In-Ga-Zn oxide (amorphous, 2:1:2 metal atomic ratio), In atom (bonded to 6 O; to 5 O without the defect; 2.57 Å from the defect) at an O vacancy holding two H (charge +2; as one H on metal and a hydroxyl; the missing O was bonded to 1 In, 1 Ga and 1 Zn; nearest metals Ga at 1.7 Å, In at 2.3 Å, Zn at 2.4 Å, In at 3.3 Å and Zn at 3.4 Å) by r²SCAN (remark: such values missed their lab check, which had only other elements; a learned potential made the glass) -> C_Q(¹¹⁵In) 159 MHz, electric field gradient asymmetry parameter 0.52